Crystal	Symmetry	System	Theory	Remark	Conduction band minimum below the vacuum level [eV]	lab value
GaAlAsP	Cm	(010) surface, 17.7 Å film	HSE06@PBE	-	4.01	-
Ga4AlP4As	Imm2	(100) surface, 7.8 Å film	PBE+D3(BJ)	-	4.22	-
3R-LaCuO2	-	(11-20) surface, 5.8 Å film	GGA-PBE	-	1.57	-
monoclinic AlNbO4	-	(100) surface, 5.8 Å film	GGA-PBE	-	4.04	-
wurtzite CdSe	-	(11-20) surface, 4.3 Å film	GGA-PBEsol	-	3.74	CdSe (hexagonal, P63mc): electron affinity 4.95 eV
geikielite (MgTiO3)	R-3	(0001) surface, 18.5 Å film	LDA	-	2.48	-
BiSbSeTe2	R3m	nanosheet, 1 layer	PBE0@PBE	doubtful	3.88	-
Bi2Sb4Se6Te3	C2/m	nanosheet, 2 layers	r2SCAN+D4	-	4.65	-
alpha-quartz SiO2	P3121	(0001) surface, 10.9 Å film	GGA-PBEsol	-	4.71	SiO2 (amorphous): electron affinity 0.9 eV (300 K, approximate)
cubic InN	-	(110) surface, 14.1 Å film	HSE06	-	4.87	InN (P63mc): electron affinity 5.8 eV
zinc-blende GaP	F-43m	(110) surface, 11.7 Å film	WC	-	4.29	electron affinity 3.45 eV (single crystal, (110) face, cleaved surface, approximate preliminary value, photoemission)
Mo2S3Se	P21/m	sheet, 2 layers	r2SCAN+rVV10	-	4.52	-
Ge3Si3P4As2	Cm	nanosheet, 2 layers	PBE+D3(BJ)	doubtful	3.91	-
ZrO2	Pca21	(100) surface, 10.5 Å film	GGA-PBE	-	3.72	ZrO2 (phase not stated): electron affinity 2.5 eV
ordered InP0.4Sb0.6	Imm2	(100) surface, 6.6 Å film	LDA	-	4.65	-
InGaAlP3	C2221	(110) surface, 5.3 Å film	HSE06@PBE	-	3.29	-
Sn2PtSSe5	Cm	sheet, 2 layers	r²SCAN	doubtful	5.06	-
matlockite (PbFCl)	P4/nmm	(100) surface, 10.2 Å film	RPBE	-	2.67	-
Ga2Se3	P6122	(0001) surface, 12.8 Å film	GGA-PBEsol	-	4.76	-
Zn2AsBr	R3m	(11-20) surface, 8.1 Å film	PBEsol+D3(BJ)	-	3.84	-
wurtzite SiGe	P63mc	(11-20) surface, 5.9 Å film, hydrogen-capped	GGA-PBE	-	2.93	-
GeSiCSn	P3m1	(11-20) surface, 3.7 Å film	rev-vdW-DF2	-	3.93	-
PbSiO4	Pmn21	(100) surface, 6.0 Å film	LDA	-	7.42	-
chalcopyrite CuInSe2	I-42d	(110) surface, 8.2 Å film	GGA-PBEsol	-	4.39	CuInSe2 (chalcopyrite, I-42d): electron affinity 4.6 eV (300 K)